Simulation summary

At the DFT-PBEsol level, the (110) surface of CoPtAgAl (F-43m) (6.4 Å film) (remark: doubtful) shows a N(E) within ~0.2 eV of E_F of 0.965 states/eV per atom and a highest spin magnetic moment among all atomic sites of 1.424 μ_B.
According to DFT-PBE, the (010) surface of TaMo (Cmmm) (7.0 Å film) has a N(E) within ~0.2 eV of E_F of 1.031 states/eV per atom.